According to r2SCAN, Ga$_{3}$BP$_{4}$ (#160) (+2% strain along the [0001] axis, no transverse cell relaxation) has a lowest optical-branch frequency at the BZ center (negative for an imaginary mode) of 74.68 cm^-1.